We ran GGA-PBE on Cs<sub>2</sub>CaSnBr<sub>6</sub> [P4/mmm, No. 123] (at 2 GPa) and found that its ΔV/V is -8.124 %. We ran GGA-PBE on Mn<sub>3</sub>Co<sub>3</sub>AsSbP [P-6, No. 174] (at 5 GPa) and found that its ΔV/V is -3.026 %. We ran GGA-PBEsol on In2PAs [P-4m2] (at 2 GPa) and found that its ΔV/V is -2.937 %. When ordered Ga<sub>0.5</sub>Al<sub>0.5</sub>Se<sub>0.75</sub>S<sub>0.25</sub> [P3m1, No. 156] (at 3 GPa) is calculated with PBE+D3(BJ), the ΔV/V is -7.298 %.